According to PBEsol, InLa5Se4 [I4/m, tetragonal] has a formation enthalpy of -1.68 eV/atom. According to AM05, SrHOCl [P63mc, hexagonal] (remark: doubtful: it includes the strain energy of another functional's geometry) has a formation enthalpy of -2.24 eV/atom. According to BEEF-vdW, WMoB [P4/mbm, tetragonal] (remark: doubtful: it includes the strain energy of another functional's geometry) has a formation enthalpy of -0.30 eV/atom. According to LDA, In4Ni4Co4ZrHf3 [P-43m, cubic] (remark: doubtful) has a formation enthalpy of -0.38 eV/atom. At the HSE06+D3(BJ) level, GaInSe3 [C2/m, monoclinic] (remark: doubtful: it includes the strain energy of another functional's geometry) shows a formation enthalpy of -0.58 eV/atom. At the PBEsol level, Sr4SnO6 [R-3c] shows a formation enthalpy of -2.61 eV/atom. According to PBEsol, Cd5S4Se [I-4, tetragonal] has a formation enthalpy of -0.62 eV/atom. At the LDA level, a sheet of TiSe2 [R-3m] (1 layer) (remark: doubtful: it includes the strain energy of another functional's geometry) shows a formation enthalpy of -1.07 eV/atom. According to WC, NiRhLaSi2 [P4/nmm, tetragonal] (remark: doubtful: it includes the strain energy of another functional's geometry) has a formation enthalpy of -0.96 eV/atom. According to WC, Cs2SrZn2Se4 [C2/m] (remark: doubtful: it includes the strain energy of another functional's geometry) has a formation enthalpy of -1.30 eV/atom. According to MACE-MPA-0 (machine-learned potential), Co3Fe3Mn [R3m, rhombohedral] has a formation enthalpy of 0.06 eV/atom. According to HSE06+D3(BJ), Pt2PdTeSe5 [Cm] has a formation enthalpy of -0.43 eV/atom.